Al4BaO7 in Pnma, #62, Cl interstitial by r2SCAN, against HSE06's band edges => donor depth below Ec 3.78 eV, acceptor energy level EA measured from the top of the valence band 2.25 eV, depth of the defect's deepest level from the nearer band edge 2.25 eV